Computed values

Task: estimate the DFT (PBEsol) result for monoclinic InCsS2 (space group C2/c, #15).
Answer: ⟨ε_∞⟩ 3.966 and direction-averaged n(0) 1.992

Q: What does GW (G0W0 from r2SCAN) give for monoclinic InSrS2Cl (space group C2/m, #12) (with the lattice vectors of SrBiS2Cl)?
A: The theoretical smallest valence-to-conduction band gap at the same k-point is 2.750 eV.

Q: What does MS1 give for monoclinic Sb2SeS3 (space group Cm, #8)?
A: The theoretical E_gap is 1.40 eV.

Q: What does hybrid DFT (HSE06) give for trigonal Co2CaO6 (space group P-31m, #162) (ε_[11-20] = +1.5%, uniaxial) (remark: doubtful: the cells may be in different spin or electronic states, so their differences needn't come from the stated change)?
A: The atomic volume is 11.3 A^3/atom.

Q: What does DFT (PBEsol) give for monoclinic Sb4SeTe5 (space group C2/m, #12)?
A: The formation enthalpy is -0.07 eV atom⁻¹.

Q: What does DFT (PBEsol) give for tetragonal Pd3Co (space group P4/mmm, #123) (under biaxial strain of +1% in the (001) plane)?
A: The lowest zone-center optical phonon frequency (negative if imaginary) is 116.3 cm⁻¹.

Task: estimate the vdW-DF2 result for Sn3Si2C3 (space group Fmm2).
Answer: density of states N(E) averaged over approximately E_F ± 0.2 eV 0.559 states/eV per atom

Task: estimate the PET-OMat-S (machine-learned potential) result for InAl2GaPSb3 (space group Cm).
Answer: VRH shear modulus G 27.29 GPa, E_VRH 69.18 GPa, highest Γ-point phonon frequency of the simulation cell 347.6 cm⁻¹, ΔE_mix vs. R3m InGa3PSb3 and R3m InAl3PSb3 0.694 meV/atom, Poisson's ratio (Voigt–Reuss–Hill average) 0.267 and Vickers hardness H_V from an empirical formula 4.121 GPa

Q: What does DFT (PBEsol) give for Pb7Sn3 (space group C2/m) (-1% biaxial strain in the (001) plane)?
A: The longest Pb bond length in the first coordination shell is 3.529 angstrom and the out-of-plane strain normal to (001) is 1.155 %.

Task: estimate the PET-OMat-S (machine-learned potential) result for rhombohedral Ga3C (space group R-3m, #166).
Answer: atomic volume 14.8 A^3/atom

Task: estimate the HISS+SOC result for TiGeO4 (space group Pmn21).
Answer: theoretical smallest valence-to-conduction band gap at the same k-point 4.136 eV

Q: What does DFT (r2SCAN) give for trigonal GaInAsSb (space group P3m1, #156)?
A: The atomic volume is 28.9 A^3/atom.

Task: estimate the WC result for tetragonal ZnNaAsO4 (space group I-4, #82).
Answer: atomic volume 14.9 A^3/atom

Task: estimate the rSCAN result for tetragonal InSc2YN4 (space group P-42m, #111).
Answer: formation enthalpy -1.36 eV atom⁻¹

Task: estimate the TPSS result for TiNbV2N4 (space group P3m1).
Answer: atomic volume 11.2 A^3/atom

Task: estimate the LAK result for In2Al2NSb3 (space group P3m1) (remark: doubtful: it includes the strain energy of another functional's geometry).
Answer: formation enthalpy 0.01 eV atom⁻¹